MACE-MPA-0 (machine-learned potential) gives tetragonal Sc₆ZnInC₂ in #123 an isotropic shear modulus μ (Hill approximation) of 71.98 GPa, a Hill-averaged Young's modulus of 172.3 GPa, a stiffness matrix element C11 of 185.9 GPa, a stiffness matrix element C12 of 49.55 GPa, a stiffness matrix element C13 of 48.66 GPa and a stiffness matrix element C33 of 187.8 GPa.
SevenNet-l3i5 (machine-learned potential) gives tetragonal TiTaNbN₃ in #107 an isotropic shear modulus μ (Hill approximation) of 78.87 GPa, a Hill-averaged Young's modulus of 218.0 GPa, a stiffness matrix element C11 of 410.3 GPa, a stiffness matrix element C12 of 316.6 GPa, a stiffness matrix element C13 of 215.1 GPa and a stiffness matrix element C33 of 461.1 GPa.
PET-OMat-S (machine-learned potential) gives cubic Cd₃ZnN in #221 an isotropic shear modulus μ (Hill approximation) of 10.10 GPa, a Hill-averaged Young's modulus of 28.59 GPa, a stiffness matrix element C11 of 72.04 GPa, a stiffness matrix element C12 of 47.98 GPa and a stiffness matrix element C44 of 8.99 GPa.
PET-OMat-S (machine-learned potential) gives Co3NiGe2Si2 in Pm an isotropic shear modulus μ (Hill approximation) of 69.56 GPa and a Hill-averaged Young's modulus of 182.9 GPa.
PET-OMat-S (machine-learned potential) gives trigonal NaGe₂ in #164 an isotropic shear modulus μ (Hill approximation) of 12.12 GPa, a Hill-averaged Young's modulus of 31.91 GPa, a stiffness matrix element C11 of 76.36 GPa, a stiffness matrix element C12 of 32.94 GPa, a stiffness matrix element C13 of 14.08 GPa and a stiffness matrix element C33 of 27.66 GPa.
MACE-MPA-0 (machine-learned potential) gives Cd3Hg2Te5 in R3m an isotropic shear modulus μ (Hill approximation) of 12.79 GPa, a Hill-averaged Young's modulus of 34.14 GPa, a Poisson's ratio (Voigt–Reuss–Hill average) of 0.335, a longitudinal wave speed cL in a polycrystal of 2.886 km/s, an aggregate shear-wave velocity VS of 1.437 km/s and a Debye temperature from elastic constants of 144.2 K.
MACE-MPA-0 (machine-learned potential) predicts that tetragonal CuS in #131 has an isotropic shear modulus μ (Hill approximation) of 8.47 GPa, a Hill-averaged Young's modulus of 24.44 GPa, a stiffness matrix element C11 of 97.61 GPa, a stiffness matrix element C12 of 29.72 GPa, a stiffness matrix element C13 of 73.01 GPa and a stiffness matrix element C33 of 174.1 GPa.
DFT (LDA) gives hexagonal TlBiS₂ in #194 an isotropic shear modulus μ (Hill approximation) of 23.99 GPa, a Hill-averaged Young's modulus of 62.40 GPa, a stiffness matrix element C11 of 81.22 GPa, a stiffness matrix element C12 of 38.61 GPa, a stiffness matrix element C13 of 38.07 GPa and a stiffness matrix element C33 of 77.00 GPa.
MACE-MPA-0 (machine-learned potential) gives tetragonal ordered Sr₀.₅Ca₀.₅HfO₃ in #123 an isotropic shear modulus μ (Hill approximation) of 89.06 GPa, a Hill-averaged Young's modulus of 226.9 GPa, a stiffness matrix element C11 of 339.8 GPa, a stiffness matrix element C12 of 81.91 GPa, a stiffness matrix element C13 of 80.09 GPa and a stiffness matrix element C33 of 341.8 GPa.
DFT-PBEsol predicts that rhombohedral ordered Mg₀.₅Zn₀.₅SiO₃ in #146 has an isotropic shear modulus μ (Hill approximation) of 102.3 GPa, a Hill-averaged Young's modulus of 262.6 GPa, a stiffness matrix element C11 of 434.6 GPa, a stiffness matrix element C12 of 153.7 GPa and a stiffness matrix element C13 of 86.50 GPa.
DFT-PBE predicts that GaAlPSb in Pmm2 has an isotropic shear modulus μ (Hill approximation) of 36.50 GPa, a Hill-averaged Young's modulus of 90.99 GPa, a Poisson's ratio (Voigt–Reuss–Hill average) of 0.246, an empirical-model Hv of 5.512 GPa and a longitudinal wave speed cL in a polycrystal of 5.137 km/s.
PET-MAD-S 1.6 (machine-learned potential) predicts that trigonal Ca₂AsCl in #156 has an isotropic shear modulus μ (Hill approximation) of 9.65 GPa, a Hill-averaged Young's modulus of 26.58 GPa, a stiffness matrix element C11 of 62.43 GPa, a stiffness matrix element C12 of 22.19 GPa, a stiffness matrix element C13 of 22.58 GPa and a stiffness matrix element C33 of 64.69 GPa.